Simulation summary

Im-3m Ta(110) deposited on F-43m ScAuSn(110); r²SCAN+rVV10 (remark: this method failed a lab check: work of separation); work of separation: 3.68 J/m^2
Pm-3m HoRh(110) deposited on Fm-3m KBr(100); r²SCAN+rVV10 (remark: this method failed a lab check: work of separation); work of separation: 0.441 J/m^2